DFT results

Crystal  Case  Method  Remark  Initial-state Zn 1s core-level shift (CLS) from the mean Zn binding energy in the defect-free film [eV]  Initial-state zinc 1s core-electron binding energy minus that of the same atom without the defect [eV]
amorphous InGaZnO4  Zn atom (bonded to 4 O; 3.83 Å from the defect) at an O vacancy (charge 0; the missing O was bonded to 1 In, 1 Ga and 2 Zn; nearest metals Zn at 1.5 Å, Ga at 2.0 Å, Zn at 2.3 Å, In at 2.9 Å and Ga at 3.3 Å)  r²SCAN  not checked against measurements; a learned potential made the glass; with the core hole its sign may differ  0.56  0.26